DFT results

We ran HSE06 on interstitial H near the interface of Al2O3 on As-terminated In0.5Ga0.5As(001) (5.0 Å into the amorphous Al2O3 from interface 1, the upper As-terminated (001) face of In0.5Ga0.5As against Al2O3, bonded to 1 O at charge +1, bonded to 2 Al at charge -1) (remark: one site in one model; one charge is only metastable; its depth differs with its charge; this method missed its lab check) and found that its ε(+1/-1) − E_VBM, In0.5Ga0.5As is -0.02 eV, its Ec − E(+1/-1), In0.5Ga0.5As is 0.54 eV, its Et − Ev (+1/-1), a-Al2O3 is 3.84 eV and its CTL (+1/-1) depth below the a-Al2O3 CBM is 1.59 eV.